crystal; symmetry; case; method; remark; result; measured
SrCa5S6; C2/m, no. 12; As_S center (site 2 of 2), substitution level 1/24; DD-r2SCANH; doubtful; computed max. energy gap near EF 1.972 eV; -
ordered GaP0.8Sb0.2; Cm, no. 8; Pb_Ga center (site 3 of 5), substitution level 1/15; DFT (LDA); -; "computed max. energy gap near EF 0.251 eV; computed HOMO-LUMO energy gap ΔEHL 0.000 eV"; -
Ca3BSbO3; P63/mmc, no. 194; Al_B center, substitution level 1/6; hybrid DFT (HSE06); -; "computed max. energy gap near EF 2.774 eV; computed HOMO-LUMO energy gap ΔEHL 2.774 eV"; -
BeAg2SiS4; I-4, no. 82; Sb_Si center, substitution level 1/5; hybrid DFT (HSE06); -; "computed max. energy gap near EF 1.234 eV; computed HOMO-LUMO energy gap ΔEHL 0.700 eV; cell spin magnetic moment 1 μB; maximum local spin moment 0.136 μB"; -
K2PdO2; Cmc21, no. 36; Li_i^{0} center, 30-atom simulation cell; DD-r2SCANH; doubtful; computed max. energy gap near EF 2.766 eV; -
cubic zinc monoselenide; -; Te_Se center, substitution level 1/16; HSE12; -; "computed max. energy gap near EF 2.664 eV; computed HOMO-LUMO energy gap ΔEHL 2.664 eV"; undoped ZnSe (F-43m): band gap 2.71 eV (298 K)
Sr3Bi2Se6; R-3m, no. 166; -; rVV10; -; "computed max. energy gap near EF 0.576 eV; computed HOMO-LUMO energy gap ΔEHL 0.576 eV"; -
ordered Hg0.25Zn0.75S0.75Se0.25; R3m, no. 160; Se_S^{0} center (site 5 of 6), 48-atom simulation cell; r2SCAN+SOC; -; "computed max. energy gap near EF 0.804 eV; computed HOMO-LUMO energy gap ΔEHL 0.804 eV"; -